Calculated properties

| Formula | Space group | Case | Theory | Remark | Result |
|---|---|---|---|---|---|
| Li4Pt | I4/m | - | r2SCAN | - | phonon-limited resistivity at 300 K along the best direction 12.06 μΩ cm; ratio of the highest to the lowest resistivity by direction 1.17; phonon-limited resistivity at 77 K by Ziman's formula in r2SCAN 1.68 μΩ cm; rise of the phonon-limited resistivity with temperature at 300 K in r2SCAN 0.393 % per K; Drude lifetime of the electrons at 300 K in r2SCAN 15.9 fs; plasma energy in r2SCAN 4.93 eV |
| MgCoB4 | Cmmm | - | PBEsol | - | phonon-limited resistivity at 300 K along the best direction 12.16 μΩ cm; ratio of the highest to the lowest resistivity by direction 2.25; phonon-limited resistivity at 77 K by Ziman's formula 0.56 μΩ cm; rise of the phonon-limited resistivity with temperature at 300 K 0.552 % per K; Drude lifetime of the electrons at 300 K 33.1 fs; plasma energy in PBEsol 2.80 eV |
| Mo7N6 | R-3m | spin-orbit: if heavy | r2SCAN | - | phonon-limited resistivity at 300 K along the best direction 27.57 μΩ cm; ratio of the highest to the lowest resistivity by direction 4.01; phonon-limited resistivity at 77 K by Ziman's formula in r2SCAN, with any correction for spin-orbit coupling 5.19 μΩ cm; rise of the phonon-limited resistivity with temperature at 300 K in r2SCAN, with any correction for spin-orbit coupling 0.391 % per K; Drude lifetime of the electrons at 300 K in r2SCAN, with any correction for spin-orbit coupling 3.8 fs; plasma energy in r2SCAN, with any correction for spin-orbit coupling 5.90 eV |
| Re₂VTi | No. 225 | - | PBEsol | - | phonon-limited resistivity at 300 K along the best direction 6.21 μΩ cm; ratio of the highest to the lowest resistivity by direction 1.00; phonon-limited resistivity at 77 K by Ziman's formula 0.66 μΩ cm; rise of the phonon-limited resistivity with temperature at 300 K 0.390 % per K; Drude lifetime of the electrons at 300 K 16.3 fs; plasma energy in PBEsol 6.96 eV |
| Mn₂WB₄ | No. 71 | - | PBEsol | - | phonon-limited resistivity at 300 K along the best direction 10.15 μΩ cm; mean spin polarisation of a current that phonons alone scatter 38 %; size of the mean spin polarisation of a current that phonons alone scatter 38 %; largest spin polarisation along any direction of a current that phonons alone scatter 54 % |
| WC-type molybdenum monophosphide | - | spin-orbit: if heavy | r2SCAN | - | phonon-limited resistivity at 300 K along the best direction 9.09 μΩ cm; ratio of the highest to the lowest resistivity by direction 1.38; phonon-limited resistivity at 77 K by Ziman's formula in r2SCAN, with any correction for spin-orbit coupling 0.96 μΩ cm; rise of the phonon-limited resistivity with temperature at 300 K in r2SCAN, with any correction for spin-orbit coupling 0.411 % per K; Drude lifetime of the electrons at 300 K in r2SCAN, with any correction for spin-orbit coupling 14.5 fs; plasma energy in r2SCAN, with any correction for spin-orbit coupling 5.51 eV |
| ScZrN2 | R-3m | spin-orbit: if heavy | r2SCAN | - | phonon-limited resistivity at 300 K along the best direction 13.16 μΩ cm; ratio of the highest to the lowest resistivity by direction 1.07; phonon-limited resistivity at 77 K by Ziman's formula in r2SCAN, with any correction for spin-orbit coupling 0.74 μΩ cm; rise of the phonon-limited resistivity with temperature at 300 K in r2SCAN, with any correction for spin-orbit coupling 0.475 % per K; Drude lifetime of the electrons at 300 K in r2SCAN, with any correction for spin-orbit coupling 8.5 fs; plasma energy in r2SCAN, with any correction for spin-orbit coupling 6.55 eV |
| CsTi4Ge4Te4 | Cmmm | - | PBEsol | - | phonon-limited resistivity at 300 K along the best direction 17.52 μΩ cm; ratio of the highest to the lowest resistivity by direction 52.61; phonon-limited resistivity at 77 K by Ziman's formula 3.31 μΩ cm; rise of the phonon-limited resistivity with temperature at 300 K 0.378 % per K; Drude lifetime of the electrons at 300 K 26.8 fs; plasma energy in PBEsol 2.65 eV |
| IrTa₉Sb₂ | No. 147 | - | PBEsol | - | phonon-limited resistivity at 300 K along the best direction 275.42 μΩ cm; ratio of the highest to the lowest resistivity by direction 1.20; phonon-limited resistivity at 77 K by Ziman's formula 57.81 μΩ cm; rise of the phonon-limited resistivity with temperature at 300 K 0.347 % per K; Drude lifetime of the electrons at 300 K 5.2 fs; plasma energy in PBEsol 1.80 eV |
| FeGa | P4/mmm | - | PBEsol | - | phonon-limited resistivity at 300 K along the best direction 45.94 μΩ cm; size of the mean spin polarisation of a current that phonons alone scatter 0.00 %; largest spin polarisation along any direction of a current that phonons alone scatter 0.00 % |
| Co₄MnY | No. 119 | - | PBEsol | relaxed again into space group F-43m | phonon-limited resistivity at 300 K along the best direction 20.85 μΩ cm; mean spin polarisation of a current that phonons alone scatter 77 %; size of the mean spin polarisation of a current that phonons alone scatter 77 %; largest spin polarisation along any direction of a current that phonons alone scatter 77 % |
| Y4ZrRuRhN | C2 | - | PBEsol | - | phonon-limited resistivity at 300 K along the best direction 125.63 μΩ cm; ratio of the highest to the lowest resistivity by direction 2.16; phonon-limited resistivity at 77 K by Ziman's formula 28.81 μΩ cm; rise of the phonon-limited resistivity with temperature at 300 K 0.358 % per K; Drude lifetime of the electrons at 300 K 8.9 fs; plasma energy in PBEsol 1.83 eV |
| Zn₂CsAs₂ | No. 139 | - | r2SCAN | - | phonon-limited resistivity at 300 K along the best direction 21.80 μΩ cm; ratio of the highest to the lowest resistivity by direction 17.34; phonon-limited resistivity at 77 K by Ziman's formula in r2SCAN 6.28 μΩ cm; rise of the phonon-limited resistivity with temperature at 300 K in r2SCAN 0.348 % per K; Drude lifetime of the electrons at 300 K in r2SCAN 12.2 fs; plasma energy in r2SCAN 3.55 eV |
| LaSr₇O₈ | No. 225 | - | PBEsol | - | phonon-limited resistivity at 300 K along the best direction 34.68 μΩ cm; ratio of the highest to the lowest resistivity by direction 1.00; phonon-limited resistivity at 77 K by Ziman's formula 2.87 μΩ cm; rise of the phonon-limited resistivity with temperature at 300 K 0.411 % per K; Drude lifetime of the electrons at 300 K 16.9 fs; plasma energy in PBEsol 2.89 eV |
| CuPdMg₄ | No. 97 | - | PBEsol | - | phonon-limited resistivity at 300 K along the best direction 5.43 μΩ cm; ratio of the highest to the lowest resistivity by direction 1.36; phonon-limited resistivity at 77 K by Ziman's formula 0.91 μΩ cm; rise of the phonon-limited resistivity with temperature at 300 K 0.366 % per K; Drude lifetime of the electrons at 300 K 18.4 fs; plasma energy in PBEsol 6.69 eV |
| Sc₄CaB₄ON₂ | No. 164 | spin-orbit: if heavy | r2SCAN | - | phonon-limited resistivity at 300 K along the best direction 28.42 μΩ cm; ratio of the highest to the lowest resistivity by direction 334.41; phonon-limited resistivity at 77 K by Ziman's formula in r2SCAN, with any correction for spin-orbit coupling 1.55 μΩ cm; rise of the phonon-limited resistivity with temperature at 300 K in r2SCAN, with any correction for spin-orbit coupling 0.499 % per K; Drude lifetime of the electrons at 300 K in r2SCAN, with any correction for spin-orbit coupling 16.8 fs; plasma energy in r2SCAN, with any correction for spin-orbit coupling 2.61 eV |